{"compound": "W₄BC", "space_group": "Pca2₁, orthorhombic", "system": "superlattice with a 2 + 2 repeat", "method": "PET-MAD-S 1.6 (machine-learned potential)", "ΔHf [eV per atom]": -0.08}
{"compound": "lanthanum(III) selenide", "space_group": "P2₁/m, monoclinic", "method": "PBEsol+D3(BJ)", "remark": "doubtful: it includes the strain energy of another functional's geometry", "ΔHf [eV per atom]": -1.94, "observed": "La2Se3 (cubic, I-43d): formation enthalpy -933 kJ/mol (298 K)"}
{"compound": "PbCaBa", "space_group": "Pnma, orthorhombic", "method": "DFT-PBEsol", "ΔHf [eV per atom]": -0.63}
{"compound": "Rh₄La₂Si₄ON", "space_group": "P4/mmm, tetragonal", "system": "superlattice with a 1 + 1 repeat", "method": "DFT-PBEsol", "ΔHf [eV per atom]": -1.37}
{"compound": "FeReAu2Ga4", "space_group": "P2/m", "system": "2 + 2 superlattice", "method": "PBEsol+DMFT", "maximum long-time d-shell magnetic moment in the paramagnetic phase [μB]": 0.969, "maximum instantaneous local moment of a d shell [μB]": 1.946, "mass enhancement factor": 1.729}
{"compound": "V6PdPt", "space_group": "P-4m2", "system": "2 + 2 superlattice", "method": "DFT-PBEsol", "density of states N(E) averaged over approximately EF ± 0.4 eV [states/eV per atom]": 1.256, "Voigt–Reuss–Hill shear modulus [GPa]": 95.96, "Young's modulus (Voigt–Reuss–Hill average) [GPa]": 252.4, "Voigt-Reuss-Hill Poisson ratio ν_VRH": 0.315, "longitudinal wave speed cL in a polycrystal [km/s]": 6.152, "polycrystalline transverse sound velocity [km/s]": 3.196}
{"compound": "CVMo", "space_group": "P3m1", "system": "1 + 1 superlattice", "method": "HSE12s", "density of states N(E) averaged over approximately EF ± 0.4 eV [states/eV per atom]": 0.397}
{"compound": "BaSbO₃", "space_group": "C2/m, monoclinic", "method": "DFT-PBEsol", "remark": "doubtful", "electron band mass [m_e]": 0.27}